Computed values

Task: estimate the r2SCAN result for Sc2MgRh3 (P-3m1).
Answer: colour CIELAB (L*) 77, colour CIELAB (a*) 1, colour CIELAB (b*) 15 and colour CIELAB (C*) 15

Q: What does r2SCAN give for Ca3CuRh2 (P4/mmm, No. 123)?
A: The absorption of a small sphere in water (400 to 700 nm) is 34 μm²/μm³ and the absorption of a small sphere in water (700 to 1350 nm) is 5.0 μm²/μm³.

Task: estimate the r2SCAN result for GeScTe (P4/nmm, No. 129).
Answer: wavelength (dip in reflectance) 610 nm and reflectance (dip in reflectance) 40 %

Task: estimate the r2SCAN result for Al2La5Rh3 (I2_13, No. 199).
Answer: bulk modulus 68 GPa